Calculated properties

Within PBE+D3(BJ), Hf4 Se7 Te1 (space group Pm) (under biaxial strain of +3% in the (001) plane) is found to have an energy relative to the unstrained cell of 15.51 meV/atom and a mean in-plane stress, positive in tension of 3.224 GPa.

A nanosheet of S1 Se1 Sn2 (uniaxial Δa/a0 = +1.2%, with a the shortest lattice vector) was studied in PBE, where its energy relative to the unstrained cell equals 0.675 meV/atom and its uniaxial stress, positive in tension equals 0.407 N/m.

Within SevenNet-l3i5+D3(BJ) (machine-learned potential), C1 O1 S1 Si2 (space group Cc) (ε_[010] = -2.4%, uniaxial) is found to have an energy relative to the unstrained cell of 1.725 meV/atom and a uniaxial stress, positive in tension of -1.466 GPa.

Ge5 Si7 (space group Cm) (under biaxial strain of +0.5% in the (001) plane) was studied in Tersoff (force field), where its energy relative to the unstrained cell equals 0.487 meV/atom and its mean in-plane stress, positive in tension equals 0.757 GPa.

SiO2 (space group C2221) (-3% biaxial strain in the (100) plane) was studied in non-SCC DFTB (tight binding), where its energy relative to the unstrained cell equals 7.586 meV/atom and its mean in-plane stress, positive in tension equals -3.070 GPa.

lead niobium zirconium oxide (Pb2NbZrO6) (space group P4/mmm) (under biaxial strain of -4.5% in the (001) plane) was studied in PET-MAD-S 1.6 (machine-learned potential), where its energy relative to the unstrained cell equals 75.31 meV/atom and its mean in-plane stress, positive in tension equals -21.45 GPa.

Within rigid-ion Morse (force field), BaSrZr2O6 (space group Amm2) (-0.5% biaxial strain in the (001) plane) (remark: doubtful) is found to have an energy relative to the unstrained cell of 0.777 meV/atom and a mean in-plane stress, positive in tension of -1.729 GPa.

Within AM05, KLaC2O6 (space group Cm) (+3% biaxial strain in the (001) plane) is found to have an energy relative to the unstrained cell of 6.147 meV/atom and a mean in-plane stress, positive in tension of 2.333 GPa.

cobalt nickel tin sulfide (Co3Ni3Sn4S4) (space group Cm) (under biaxial strain of -0.8% in the (001) plane) was studied in PET-OMat-S (machine-learned potential), where its energy relative to the unstrained cell equals 0.969 meV/atom and its mean in-plane stress, positive in tension equals -1.224 GPa.

Within LDA, Al1 As1 In2 Sb2 (space group Imm2) (under biaxial strain of -1.5% in the (001) plane) is found to have an energy relative to the unstrained cell of 3.257 meV/atom and a mean in-plane stress, positive in tension of -1.193 GPa.

Al3 N1 P2 (space group P3m1) (under biaxial strain of -3% in the (0001) plane) was studied in PBE, where its energy relative to the unstrained cell equals 19.95 meV/atom and its mean in-plane stress, positive in tension equals -6.439 GPa.

Within SevenNet-l3i5 (machine-learned potential), K4ZnP2 (space group R-3m) (-0.5% biaxial strain in the (0001) plane) is found to have an energy relative to the unstrained cell of 0.197 meV/atom and a mean in-plane stress, positive in tension of -0.188 GPa.